DFT results

α-quartz SiO2 (P3221), B on Si's site next to N on O's site, charge +1, C1 symmetry, local vibrational mode: the 2nd highest of 3 by HSE06 at r2SCAN's lattice (remark: its lab check passed, but had no case like this; may lie within the host's longitudinal optical band) → vibrational frequency in the harmonic approximation 1336 1/cm